WMoAl10 (P312, #149) | DFT-PBE | density of states within about 0.4 eV of the Fermi energy: 0.198 states/eV per atom